{"formula": "monoclinic TiSnS2Se2", "sg": "P2/m, No. 10", "xc": "PBE+D3(BJ)", "density [g/cm³]": 4.902, "mean distance to the nearest neighbour [Å]": 2.526, "lattice constant a [Å]": 5.707, "lattice constant b [Å]": 3.573, "lattice constant c [Å]": 6.460, "β of the conventional cell [°]": 91.73}
{"formula": "orthorhombic WTi2ReS8", "sg": "Pmm2, No. 25", "xc": "r2SCAN+rVV10", "density of states within about 0.4 eV of the Fermi level [states/eV per atom]": 0.363}